First-principles data

formula; symmetry; functional; lowest optical phonon at the zone centre (negative if imaginary) [cm⁻¹]
ScAgCuIn; F-43m; PBEsol; 105.0